Simulation summary

Li5YS4 in P2/m, element: Li
functional: harmonic phonons in HSE06 (as a correction to r2SCAN's)
HSE06 rms displacement of Li along one axis at 0 K: 0.0995 Å
HSE06 rms displacement of Li along one axis at 298 K: 0.164 Å